Q: What does r²SCAN ΔSCF on r²SCAN+rVV10 geometries give for a C atom (bonded to H, C and N; one of 2 alike) of intact adsorbed 1,3-dimethylimidazol-2-ylidene on amorphous SiO2 bearing 4.1 fluorine atoms per square nanometer (areal coverage of 0.69 per square nanometer) (remark: not checked against measurements; one small patch, and a learned potential made the glass; the surface is metastable, as it has a lower form)?
A: The core-level C 1s binding-energy shift (relative to C bonded to H, C and N in gaseous IMe) is 1.13 eV, the initial-state part of the C 1s shift (relative to C bonded to H, C and N in gaseous IMe) is 1.84 eV and the final-state (screening) part of the C 1s shift (relative to C bonded to H, C and N in gaseous IMe) is -0.71 eV.

Task: estimate the RPBE ΔSCF on r²SCAN+rVV10 geometries result for a C atom (bonded to 2 H, C and Si) of intact adsorbed Si(nPr)(OMe)3 on pristine Mo(110) (areal coverage of 0.65 per square nanometer) (remark: not checked against measurements; at best metastable, as a reacted form is lower; the hole is probably overscreened in this small cell; a charge-transfer final state, so the main line may lie higher).
Answer: core-level C 1s binding-energy shift (relative to C bonded to 2 H, C and Si in gaseous Si(nPr)(OMe)3, after adding the adsorbate-free surface's work function) 0.62 eV

Q: What does r²SCAN ΔSCF on r²SCAN+rVV10 geometries give for a C atom (bonded to 3 H and N; one of 2 alike) of intact adsorbed HNMe2 on surface-fluorinated (-111)-oriented monoclinic HfO2 (fluorine areal density 18.3 nm⁻²) (areal coverage of 0.76 per square nanometer) (remark: not checked against measurements; the surface is metastable, as it has a lower form; a bond of the surface opens)?
A: The C 1s CLS referenced to C bonded to 3 H and N in free HNMe2 molecule is 0.22 eV, the initial-state part of the C 1s shift (relative to C bonded to 3 H and N in gaseous HNMe2) is 1.48 eV and the final-state (screening) part of the C 1s shift (relative to C bonded to 3 H and N in gaseous HNMe2) is -1.26 eV.

Task: estimate the PBEsol ΔSCF on r²SCAN+rVV10 geometries result for a C atom (in C7H11HfN; bonded to H, 2 C and Hf; one of 5 alike) of the adsorbed product of the step O-H* + O-Hf(C5H5)(NMe2)2* → (O)2Hf(C5H5)(NMe2)* + HNMe2 (earlier: HfCp(NMe2)3 binds at O-H and loses NMe2 as HNMe2) on hydroxyl-terminated hexagonal La2O3(0001) with a surface OH density of 10.0 nm⁻² (areal coverage of 0.83 per square nanometer) (remark: not checked against measurements; one of several forms of this termination; the surface is metastable, as it has a lower form; the product may have lower forms; a little less sure, as it converged slowly).
Answer: C 1s chemical shift ΔEb against C with H, 2 C and Hf neighbours in HfCp(NMe2)3 vapour -1.19 eV

Q: What does HSE06 ΔSCF on r²SCAN+rVV10 geometries give for a C atom (bonded to 3 H and C; C-C 1.51 Å) of intact adsorbed GaEt3 on bare β-Si3N4(0001) (coverage 0.67 per nm²) (remark: not checked against measurements; the surface is metastable, as it has a lower form; partly dissociated, with a bond stretched by over 18%; at best metastable, as a reacted form is lower)?
A: The ΔBE(C 1s) vs. C bonded to 3 H and C in GaEt3(g) is 0.96 eV.

Q: What does PBEsol ΔSCF on r²SCAN+rVV10 geometries give for a C atom (in C2H6N; bonded to 3 H and N; C-N 1.46 Å) of the adsorbed product of the step Hf(NMe2)4 → Hf(NMe2)3* + NMe2* on Ru(0001), with a quarter layer of O in hcp hollows (2×2) (coverage 0.99 per nm²) (remark: not checked against measurements; the product may have lower forms)?
A: The core-level C 1s binding-energy shift (relative to C bonded to 3 H and N in gaseous Hf(NMe2)4, a mean over 8 such atoms, after adding the adsorbate-free surface's work function) is -0.32 eV.

Task: estimate the PBEsol ΔSCF on r²SCAN+rVV10 geometries result for a C atom (in C4H10AlO; bonded to 3 H and Al) of the adsorbed product of the step O-H* + AlMe2(OiPr) → O-AlMe(OiPr)* + CH4 on hydroxylated m-ZrO2(001) slab with 7.5 bridge-bonded OH per nm² of surface (areal coverage of 0.93 per square nanometer) (remark: not checked against measurements; the product may have lower forms).
Answer: C 1s binding energy shift relative to C bonded to 3 H and Al in gas-phase AlMe2(OiPr) -1.43 eV

Q: What does PBEsol ΔSCF on r²SCAN+rVV10 geometries give for a C atom (in C5H13InNO; bonded to 2 H, N and C) of the adsorbed product of the step O-InMe(dmp)* + H2O → O-In(OH)(dmp)* + CH4 (earlier: InMe2(dmp) binds at O-H and loses Me as CH4; dmp = 3-dimethylaminopropyl) on hydroxylated (0001) surface of wurtzite ZnO with 5.6 bridging OH groups per nm² (areal coverage of 0.92 per square nanometer) (remark: not checked against measurements; the slab has an unscreened polarization field; the product may have lower forms)?
A: The core-level C 1s binding-energy shift (relative to C bonded to 2 H, N and C in gaseous InMe2(dmp)) is -1.88 eV.

Task: estimate the r²SCAN ΔSCF on r²SCAN+rVV10 geometries result for a C atom (bonded to 3 H and Si; one of 2 alike) of intact adsorbed SiMe2(NMe2)2 on pristine Al(111) (areal coverage of 0.91 per square nanometer) (remark: not checked against measurements; the hole is probably overscreened in this small cell).
Answer: work-function-corrected C 1s BE shift (adsorbate-free surface Φ added) relative to C bonded to 3 H and Si in gas-phase Me2Si(NMe2)2 -0.45 eV and final-state (screening) part of the C 1s shift (relative to C bonded to 3 H and Si in gaseous SiMe2(NMe2)2, after adding the adsorbate-free surface's work function) -1.80 eV

Q: What does r²SCAN ΔSCF on HSE06 geometries give for a C atom (bonded to 4 Si at 1.86 to 2.03 Å; 2.9 Å from the defect's centre; 1.0 Å into the 4H-SiC from the interface) at interstitial H (charge -1; 1.2 Å into the amorphous SiO2 from the interface) in a stack of SiO2/4H-SiC(1-100) interface (remark: atoms' shifts narrowly missed their lab check; one small model of the interface; its carriers may lie in a trap of the stack's own; atoms move off their sites; the H stays a proton, with its electrons on the stack's own atoms)?
A: The ΔEB(C 1s) relative to the mean EB inside the 4H-SiC without the defect is -0.64 eV.

Q: What does PBEsol ΔSCF on r²SCAN+rVV10 geometries give for a C atom (bonded to H and 2 C, and to Al of the surface; one of 2 alike) of adsorbed HfCp(NMe2)3 (with a ligand detached from its metal) on AlN(10-10) (clean surface) (areal coverage of 0.59 per square nanometer) (remark: not checked against measurements; partly dissociated, with a bond stretched by over 18%; at best metastable, as a reacted form is lower)?
A: The C 1s chemical shift ΔEb against C with H, 2 C and Hf neighbours in HfCp(NMe2)3 vapour is -0.45 eV.

Task: estimate the PBEsol ΔSCF on r²SCAN+rVV10 geometries result for a C atom (in C4H10Al; bonded to 3 H and C; C-C 1.54 Å) of the adsorbed product of the step O-H* + AlEt3 → O-AlEt2* + C2H6 on am-Ta2O5 with a surface OH concentration of 4.7 per nm² (areal coverage of 0.79 per square nanometer) (remark: not checked against measurements; one small patch, and a learned potential made the glass; the surface is metastable, as it has a lower form; the product may have lower forms).
Answer: ΔBE(C 1s) vs. C bonded to 3 H and C in AlEt3(g) -1.66 eV